Simulation summary

compound  space group  system  theory  remark  result
AlGa7P4As4  P-1, #2  -  HISS+SOC  doubtful: it includes the strain energy of another functional's geometry  Al2PAs–Ga2PAs mixing energy (C2/m endmembers as reference) 7.449 meV/atom
SrCaRhGa  R3m  -  r²SCAN  -  DOS within ~0.2 eV of E_F 0.687 states/eV per atom
TaCoSi  Pnma, #62  Al_Si, 1 out of 8  HSE12s  -  DOS within ~0.4 eV of E_F 0.242 states/eV per atom
Hf2Mo3Cr  R-3m  neutral Mo vacancy, 24-atom cell, from the pure elements  HSE06  doubtful: it includes the strain energy of another functional's geometry  defect formation energy 4.18 eV
(010)-oriented MgBe2Se3 surface  Cc, #9  film thickness 5.8 Å  r²SCAN  -  surface energy per unit area 0.55 J/m2
Zr5Te4  I4/m  (101) surface, 14.3 Å film  r²SCAN+SOC  -  electron work function 3.44 eV
(11-20)-oriented CaNbB4 surface  P6/mmm, #191  film thickness 6.2 Å  HSE06  -  electron work function 3.61 eV
TaSn4Se10  P-3m1, #164  neutral V_Sn (site 2 of 2), 45-atom supercell, referenced to the pure elements  r²SCAN+rVV10  doubtful: it includes the strain energy of another functional's geometry  defect formation energy 2.83 eV